According to r2SCAN+rVV10, orthorhombic MgSn3Br8 (space group C222) has a splitting of the top two valence bands of 1.21 eV.
According to r2SCAN+rVV10, monoclinic AuSn4Te2Se (space group P2/m) has an Im ε_inter at ħω = 3 eV of 13 and an Im ε_inter at ħω = 5 eV of 3.9.
At the r2SCAN+rVV10 shifted to the HSE06 gap level, AmCl5 (space group P-1) shows a refractive index at 17° from [001] at a wavelength of 589 nm of 1.83, a refractive index for 589 nm light polarised at an angle of 43° to the a-axis of 1.89 and a refractive index n at 41° from [010] (λ = 589 nm) of 2.35.
At the r2SCAN+rVV10 level, monoclinic Rb2Ag2USe4 (space group C2/m) shows a formation energy relative to the convex hull of 0.0 meV/atom, a crystal binding energy relative to isolated atoms of 3.91 eV per atom and a ρ of 6.24 g/cc.
At the r2SCAN level, hexagonal Hf2AuC (space group P6_3/mmc) shows an enthalpy of formation of -0.78 eV per atom.
According to r2SCAN, orthorhombic SrPd5Sn2 (space group Immm) has an Im ε_inter at ħω = 3 eV of 7.5 and an Im ε_inter at ħω = 5 eV of 4.7.
At the r2SCAN level, PdAu4Sn (space group C2/m) shows an Im ε_inter at ħω = 0.5 eV of 83, an Im ε_inter at ħω = 0.75 eV of 64, an Im ε_inter at ħω = 1 eV of 41, an Im ε_inter at ħω = 1.25 eV of 30, an Im ε_inter at ħω = 1.5 eV of 21 and an Im ε_inter at ħω = 2 eV of 15.
At the r2SCAN shifted to the HSE06 gap level, cubic CuCl (space group Pa-3) shows an α_direct at λ = 589 nm of 0.00 per μm and an ideal solar cell efficiency for a 0.5 μm thick absorber with direct absorption only of 15.0 %.
According to r2SCAN+U, orthorhombic Zn(VO)2(PO4)2 (space group Fdd2) has an average Bader volume of Zn of 10.6 Å³, an average Bader volume of V of 7.1 Å³, an average Bader volume of P of 2.7 Å³ and an average Bader volume of O of 12.7 Å³.
According to r2SCAN, monoclinic PdAsSe (space group P2_1/c) has an average Bader volume of Pd of 17.4 Å³, an average Bader volume of As of 19.5 Å³ and an average Bader volume of Se of 23.0 Å³.
According to r2SCAN, Ca5B3N6 (space group Im-3m) has an unscreened Drude plasma frequency ħω_p of 1.94 eV, a lowest volume plasmon energy Ep of 1.28 eV, an extent of the optically clear region above the plasmon energy of 0.00 eV, a solar absorptance of an opaque sample of 78 %, a visible light transmittance of a 10 nm film of 90 % and a mean ε2 over 800–2500 nm (interband only, no Drude term) of 4.1.
According to r2SCAN, orthorhombic Ba2Si3 (space group Cmcm) has an average Bader volume of Ba of 29.2 Å³ and an average Bader volume of Si of 26.4 Å³.
At the r2SCAN level, monoclinic La2B3C2 (space group P2/m) shows a cell volume per atom of 14.9 A^3/atom.
According to r2SCAN+rVV10, orthorhombic Y5In2Bi2 (space group Cmce) has a Bi 6s PDOS per atom integrated over occupied states of 1.6, a barycentre of the filled part of the Bi 6s band referenced to the Fermi energy of -11.28 eV, a Bi 6p PDOS per atom integrated over occupied states of 3.8 and a barycentre of the filled part of the Bi 6p band referenced to the Fermi energy of -2.81 eV.
At the r2SCAN level, cubic CrSbSe (space group P2_13) shows a modulus of rigidity of 49.8 GPa, an elastic modulus of 122 GPa, a transverse contraction ratio of 0.23, a ρ of 6.39 g/cc, a K of 74.6 GPa and a universal anisotropy index A^U of 0.12.
According to r2SCAN, Cu3SnSeS3 (space group Cm) has an average Bader charge of Cu of 0.55 e, an average Bader charge of Sn of 1.43 e, an average Bader charge of Se of -0.64 e and an average Bader charge of S of -0.82 e.
At the r2SCAN+rVV10 level, cubic Ba12Ga3O4 (space group Im-3) shows an O 2p PDOS per atom integrated over occupied states of 5.3 and a barycentre of the filled part of the O 2p band referenced to the Fermi energy of -3.81 eV.
According to r2SCAN+rVV10 shifted to the HSE06 gap, triclinic C3H4KN3OS3 (space group P-1) has a refractive index for 589 nm light polarised at an angle of 26° to the a-axis of 1.68, a principal refractive index at 589 nm approximately along b* of 2.18 and a refractive index at 34° from [001] at a wavelength of 589 nm of 2.35.
According to r2SCAN+U, monoclinic Cs2LiCrO4 (space group Cc) has a magnetic moment per atom of 0.12 μB/atom.
According to r2SCAN+rVV10, monoclinic Ba3OSeS (space group P2_1/m) has a formation energy relative to the convex hull of 104 meV/atom, a crystal binding energy relative to isolated atoms of 5.01 eV per atom and a ρ of 4.43 g/cc.
At the r2SCAN+U level, orthorhombic LiAgPuO4 (space group Imma) shows a magnitude of the Pu spin magnetic moment with spin-orbit coupling of 1.74 μ_B and a total spin moment (SOC included) of 1.92 μB per formula unit.
At the HSE06 level, tetragonal GaHfTe (space group P4/nmm) shows a theoretical band gap Eg of 0.00 eV.
According to r2SCAN, orthorhombic TaFeRuIr (space group Pmmm) has a cell volume per atom of 14.4 A^3/atom.
At the r2SCAN level, Rh2ZrSn (space group Pmmn) shows a free-carrier plasma frequency of 3.72 eV, an rms Fermi velocity ⟨v_F²⟩^(1/2) of 4.24 ×10⁵ m/s, a product of resistivity and mean free path of 15.8 ×10⁻¹⁶ Ω m², an ωp,min of 1.84 eV, a Drude plasma energy (maximum over directions) of 4.80 eV and an electrical resistivity times electron mean free path (ρ·λ) for transport along the best axis of 9.47 ×10⁻¹⁶ Ω m².